crystal & space group & system & functional & remark & result \\
\hline
wurtzite zinc oxide & No. 186 & niobium incorporated on the zinc sublattice ($\mathrm{Nb_{Zn}}$), lowest-energy configuration for each charge state & r2SCAN meta-GGA & not checked against measurements & relaxation volume (charge +3, Fermi level at the valence band top) 19.7 Å³; relaxation volume (charge +3, Fermi level at the conduction band bottom) 24.6 Å³; slope of the formation energy with tensile biaxial strain in the (001) plane (charge +3, Fermi level at the valence band top) -273 meV/%; slope of the formation energy with tensile strain under uniaxial stress along [100] (charge +3, Fermi level at the valence band top) -72 meV/% \\
alpha-arsenic triselenide & - & strontium incorporated on the arsenic sublattice ($\mathrm{Sr_{As}}$), 4e Wyckoff site, 3 Se neighbours, mean distance 2.42 Å & r²SCAN+rVV10 with HSE06 band edges & a charge may not be stable; a further charge may be stable; this method missed its lab check & highest stable charge 3 e \\
O-vacancy–H complex near the interface of Hf$_{0.5}$Zr$_{0.5}$O$_{2}$ on SiO$_{2}$ on Si(001) & - & interface 2, first SiO$_{2}$/Hf$_{0.5}$Zr$_{0.5}$O$_{2}$ contact, 0.1 Å inside a-Hf$_{0.5}$Zr$_{0.5}$O$_{2}$ & HSE06 hybrid DFT & one site in one model; one charge is only metastable; the passivant doesn't stay bonded at the defect; includes a wider rearrangement of the stack; its depth differs with its charge; this method missed its lab check & transition level above valence band of Si (+1/0) 1.73 eV; transition level above valence band of Si (+1/-1) 1.44 eV; transition level above valence band of Si (0/-1) 1.16 eV \\
migration of atomic hydrogen into the Ru(10-15) stepped surface & - & H coverage 9.9 nm⁻² (10 per cell), least strongly bound atom, lowest-energy subsurface site at depth ≤ 2.15 Å → lowest-energy site at depth 2.15–4.3 Å, others stay on the surface & rev-vdW-DF2 & not checked against measurements & overall barrier (without zero-point energy) 0.66 eV; zero-point correction to the barrier 0.06 eV; rate prefactor (300 °C) 8.6e+12 s⁻¹ \\
cubic yttrium oxide & - & iron incorporated on the yttrium sublattice ($\mathrm{Fe_{Y}}$), at the Y site with 6 O neighbors (average distance 2.28 Å), spin moment 4 μB in the -1 charge state and 3 μB in the -2 charge state, with the -1 charge state in a metastable structure & HISS & such values missed their lab check & relaxation energy (charge -1, from the geometry of charge -2) 1.45 eV; Huang Rhys factor (charge -1, from the geometry of charge -2) 54; effective phonon energy (charge -1, along the -1/-2 configuration coordinate) 23 meV; effective phonon energy (charge -2, along the -1/-2 configuration coordinate) 27 meV \\
SiO$_{2}$-on-GaN heterostructure with (1-100) substrate orientation & - & Ga atom (bonded to 3 N at 1.91 to 1.95 Å; 1.9 Å from the defect's centre; 3.5 Å into the GaN from the interface) at an N vacancy (charge +1; 4.4 Å into the GaN from the interface) in a stack & PBEsol ΔSCF on HSE06 geometries & atoms' shifts narrowly missed their lab check; one small model of the interface & core-level Ga 2p binding-energy shift (relative to the mean line inside the GaN without the defect) 0.55 eV; initial-state part of the Ga 2p shift (relative to the mean line inside the GaN without the defect) 0.92 eV; final-state (screening) part of the Ga 2p shift (relative to the mean line inside the GaN without the defect) -0.37 eV \\
Pr-doped monoclinic ZrO$_{2}$ (P21/c) with Pr on 18.8% of cation sites and charge-compensating vacancies on 4.69% of O sites & - & zero external stress, random alloy modelled by one Zr$_{26}$Pr$_{6}$O$_{61}$ SQS & r2SCAN meta-GGA & not checked against measurements & shortest edge of the pseudocubic cell 5.245 Å; middle edge of the pseudocubic cell 5.293 Å; longest edge of the pseudocubic cell 5.380 Å \\
single Ti adatom on monolayer h-BN under 1.5% of biaxial tension & - & - & transition-state theory on PBEsol with r²SCAN+rVV10's prefactor & the same calculation in r2SCAN+rVV10 missed its lab check on barriers; a closer site of lower spin may have been missed & rate per path of hopping in the easiest direction (25 °C) 6.6e+07 s⁻¹; rate per path of hopping in the easiest direction (100 °C) 6.5e+08 s⁻¹; rate per path of hopping in the easiest direction (250 °C) 9e+09 s⁻¹; rate per path of hopping in the easiest direction (400 °C) 3.8e+10 s⁻¹ \\
first transition state in the aqueous cleavage of the Si-C bond of Si(OH)F2-CH2SiH3 (a cluster model of SiC or SiCO) by water (helped by ethylenediamine) & - & 3 further explicit waters, etchant at 1 mol/L, associative path; at this point: Si-O forms and H transfer & B3LYP-D4/C-PCM & - & Si-C distance (bond to the leaving group) 1.837 Å; magnitude of the imaginary frequency 58 cm-1; Si-O distance (forming bond) 2.578 Å; angle between the forming bond and the bond to the leaving group 83 degrees \\
silicon vacancy near the interface of HfO$_{2}$/SiO$_{2}$ on the (001) surface of Si & - & site coordinated to 4 Si in the Si layer, 4.4 Å below its upper (001) interface with SiO$_{2}$ (interface 1) & HSE06 hybrid DFT & one site in one model; this method missed its lab check & isotropic Si-29 hyperfine coupling of the atom with the most spin (charge state +1) -268.4 MHz \\
near-interfacial V_O defect with one N atom added, a-HfO$_{2}$ on a-InGaZn$_{4}$O$_{7}$ & - & 0.9 angstroms inside the InGaZn$_{4}$O$_{7}$ (amorphous) from interface 2 & r2SCAN meta-GGA & one site in one model; the defect moves or rebonds away from this site; includes a wider rearrangement of the stack; not checked against measurements & binding energy (positive if bound) relative to a free N atom (Fermi level at mid-gap of amorphous InGaZn4O7) 6.10 eV \\
α-cristobalite SiO$_{2}$(101) slab with 4.9 single Si–OH groups per square nanometer of surface & - & reaction O-H* + In(NMe2)3 → O-In(NMe2)2* + HNMe2 (first ligand exchange), cell area 1.63 nm² & r²SCAN+rVV10 & not checked against measurements; other bonds change too & reaction energy (from the separated reactants to the separated products) -2.55 eV; reaction energy (from the separated reactants to the adsorbed products, before desorption) -3.55 eV; desorption energy of the gaseous product 1.00 eV \\